When a neutral Nb vacancy (site 1 of 2) in Ti4TaNb3C8 (C2/m) (48-atom cell) is calculated with DFT-PBEsol, the density of electronic states g(E) within roughly 0.4 eV on either side of the Fermi level is 0.259 states/eV per atom.
We ran DFT-r2SCAN on a neutral Mo-site vacancy in monoclinic Nb4MoSi3 (C2/c) (32-atom host supercell) and found that its density of electronic states g(E) within roughly 0.4 eV on either side of the Fermi level is 0.574 states/eV per atom.
When Sn substituting for Se in cubic cadmium selenide (Fm-3m) (substitution level 1/16) is calculated with DFT-PBEsol (remark: doubtful: the average over energy may be far from the value at the Fermi level itself, and can even change the other way), the density of electronic states g(E) within roughly 0.4 eV on either side of the Fermi level is 0.276 states/eV per atom.
We ran optB88-vdW on trigonal Co2AlSi2 (P-3m1) and found that its density of electronic states g(E) within roughly 0.4 eV on either side of the Fermi level is 0.329 states/eV per atom.
We ran DFT-r2SCAN on monoclinic Mn3Zn2Ga2 (C2/m) and found that its density of electronic states g(E) within roughly 0.4 eV on either side of the Fermi level is 0.508 states/eV per atom, its degree of spin polarisation around EF is -45.31 % and its highest spin magnetic moment among all atomic sites is 3.306 μ_B.
We ran DFT-r2SCAN on triclinic Zn2Ga2Al3 (P-1) and found that its density of electronic states g(E) within roughly 0.4 eV on either side of the Fermi level is 0.345 states/eV per atom.
When I substituting for Te (5-fold site) in triclinic Ge2SbTe4 (P-1) (substitution level 1/20) is calculated with DFT-PBEsol, the density of electronic states g(E) within roughly 0.4 eV on either side of the Fermi level is 0.344 states/eV per atom.
We ran r²SCAN+D4 on a neutral S-on-Ag antisite in AgCuPS4 (I-4) (35-atom cell) and found that its density of electronic states g(E) within roughly 0.4 eV on either side of the Fermi level is 0.509 states/eV per atom.
We ran DFT (LDA) on S substituting for Se (5-fold site) in cubic CaY6Se8 (Fm-3m) (6.25% S-doped) (remark: doubtful) and found that its density of electronic states g(E) within roughly 0.4 eV on either side of the Fermi level is 0.336 states/eV per atom.
When Zn substituting for Ni in SrNi4Cu8 (C2/m) (1 in 8) is calculated with DFT-r2SCAN, the density of electronic states g(E) within roughly 0.4 eV on either side of the Fermi level is 0.523 states/eV per atom.
When Ni substituting for Al in tetragonal Y3ZnAl2 (P4/mmm) (substitution level 1/8) is calculated with HSEsol, the density of electronic states g(E) within roughly 0.4 eV on either side of the Fermi level is 0.473 states/eV per atom.
We ran EV93 on tetragonal CuFeCo4Se8 (I-4m2) (remark: not the ground state) and found that its density of electronic states g(E) within roughly 0.4 eV on either side of the Fermi level is 0.497 states/eV per atom, its degree of spin polarisation around EF is -14.67 % and its highest spin magnetic moment among all atomic sites is 2.884 μ_B.